Calculations on Ge9Si2C5 (Pm) (at 4 GPa) with PBEsol yield a dilatation ΔV/V of -5.655 %.

With PBE+D3(BJ), we obtain for FePSe3 (No. 148) (at 3 GPa) (remark: doubtful) a dilatation ΔV/V of -6.394 %.

With PBEsol, we obtain for Ba2CuTe3 (No. 174) (at 2 GPa) a dilatation ΔV/V of -7.772 %.

With PBEsol, we obtain for Hf3Ru3BiAsP (No. 174) (at 5 GPa) a dilatation ΔV/V of -2.524 %.

With PBEsol, we obtain for RuNiSi4 (No. 166) (at 8 GPa) a dilatation ΔV/V of -4.255 %.

Calculations on Sr2CoVO6 (No. 123) (at 4 GPa) with PBEsol yield a dilatation ΔV/V of -2.200 %.

Calculations on GaB5N3P3 (P3m1) (at 4.5 GPa) with r²SCAN+D3(BJ) yield a dilatation ΔV/V of -3.397 %.

With PBEsol, we obtain for SrSiSb (No. 146) (at 1.5 GPa) a dilatation ΔV/V of -3.335 %.

Calculations on AgIn2 (No. 139) (at 1 GPa) with PBE yield a dilatation ΔV/V of -2.006 %.

With PBEsol, we obtain for NbWO5 (I4mm) (at 6 GPa) a dilatation ΔV/V of -4.159 %.

Calculations on Mg2SnGeO6 (No. 146) (at 2 GPa) with PBEsol yield a dilatation ΔV/V of -1.229 %.

Calculations on PbHgSe2 (No. 187) (at 0.5 GPa) with PBE+D3(BJ) yield a dilatation ΔV/V of -1.818 %.

With PBE, we obtain for Co2Ni2SiGe (P-6m2) (at 2 GPa) a dilatation ΔV/V of -0.977 %.

Calculations on TiTaNb2N4 (P4/mmm) (at 1.5 GPa) with PBEsol yield a dilatation ΔV/V of -0.448 %.

With r2SCAN, we obtain for Sn7Ge2Si7 (No. 156) (at 2 GPa) a dilatation ΔV/V of -3.036 %.

With LDA, we obtain for BeAl (No. 187) (at 8 GPa) a dilatation ΔV/V of -6.826 %.